Calculated properties

* Ni2GeSi in P2_1, (001)-plane biaxial strain: -2.4%: MACE-MPA-0 (machine-learned potential) energy relative to the unstrained cell 7.708 meV/atom, mean in-plane stress, positive in tension -4.152 GPa
* InGaO3 in R3c, under uniaxial strain of +3% in the [0001] direction: PBEsol energy relative to the unstrained cell 5.871 meV/atom, uniaxial stress, positive in tension 5.737 GPa
* VAl in P-6m2, (0001)-plane biaxial strain: +3%: PET-OMat-S (machine-learned potential) energy relative to the unstrained cell 22.72 meV/atom, mean in-plane stress, positive in tension 7.608 GPa
* CdZn7S8 in P3m1, shear strain of +5.4% between the [0001] and [1-100] directions: Stillinger-Weber (force field) energy relative to the unstrained cell 4.680 meV/atom, shear stress 1.458 GPa
* TaNbP2 in Imm2, under uniaxial strain of +1.5% in the [010] direction: PBE energy relative to the unstrained cell 2.716 meV/atom, uniaxial stress, positive in tension 3.502 GPa
* ZrTi5N6 in C2/m, +1.5% uniaxial deformation along [100], cell otherwise fixed: PET-OMAD-S (machine-learned potential) energy relative to the unstrained cell 2.845 meV/atom, uniaxial stress, positive in tension 6.212 GPa
* cubic BaTiO3 in Pm-3m, +1.6% biaxial strain in the (001) plane, other dimensions held: r²SCAN (remark: doubtful) energy relative to the unstrained cell 8.274 meV/atom
* Suzuki phase Li6MgF8, +2% biaxial (110) strain at constant perpendicular cell length: PET-MAD-S 1.6 (machine-learned potential) energy relative to the unstrained cell 3.232 meV/atom, mean in-plane stress, positive in tension 2.763 GPa
* Ta2W2Mo3 in C2/m, (001)-plane biaxial strain: -2.4%: PET-OMat-S (machine-learned potential) energy relative to the unstrained cell 20.79 meV/atom, mean in-plane stress, positive in tension -8.778 GPa
* LiScS2 in R-3m, (0001)-plane biaxial strain: -2%: PBE+D3(BJ)-ATM energy relative to the unstrained cell 7.105 meV/atom, mean in-plane stress, positive in tension -3.417 GPa
* MgGeN2 in P3m1, under uniaxial strain of -1.5% in the [0001] direction: LDA energy relative to the unstrained cell 2.309 meV/atom, uniaxial stress, positive in tension -4.154 GPa
* GeSi2N4 in Pm, under uniaxial strain of +0.5% in the [010] direction: GFN1-xTB (tight binding) energy relative to the unstrained cell 0.276 meV/atom, uniaxial stress, positive in tension 1.494 GPa
* In2GaAlO6 in Cm, (001)-plane biaxial strain: +2%: SevenNet-0 (machine-learned potential) energy relative to the unstrained cell 4.902 meV/atom, mean in-plane stress, positive in tension 3.053 GPa
* AuAg3In2 in P-6m2, (0001)-plane biaxial strain: +3.6%: MACE-MPA-0 (machine-learned potential) energy relative to the unstrained cell 18.68 meV/atom, mean in-plane stress, positive in tension 3.821 GPa
* tetragonal SnF2, under uniaxial strain of +4.5% in the [001] direction: PET-OMat-S (machine-learned potential) energy relative to the unstrained cell 1.982 meV/atom, uniaxial stress, positive in tension 0.636 GPa
* SrHfCu10 in P6/mmm, (10-10)-plane biaxial strain: -0.75%: PBEsol energy relative to the unstrained cell 1.255 meV/atom